DFT results

PBEsol gives SrCd₂PtPb in I4mm a wavenumber of the lowest-lying optical phonon at the Brillouin zone centre (negative if imaginary) of 49.23 cm-1. PBEsol+SOC gives ordered AuMg₀.₅Zn₀.₅ in P4/mmm (in the unit cell of Au₂AgZn) (remark: doubtful) a ⟨vF⟩ of 10.74 10⁵ m/s. MACE-MPA-0 (machine-learned potential) gives Ti₃Rh₂CoAl₃ in P6̄2m a Hill-averaged shear modulus GH of 61.85 GPa, a Young's modulus E in the Hill approximation of 164.3 GPa, a C11 of 253.5 GPa, a C12 of 138.7 GPa, a C13 of 119.5 GPa and a C33 of 195.3 GPa. PET-MAD-S 1.6 (machine-learned potential) gives Ba2Zn4Bi3P in C222 (+1.5% biaxial strain in the (001) plane) (remark: doubtful: it relaxed to a cell whose proportions differ from the given one's by over 8%) a strain energy of 2.010 meV/atom and a mean in-plane normal stress in the tension-positive convention of 0.748 GPa.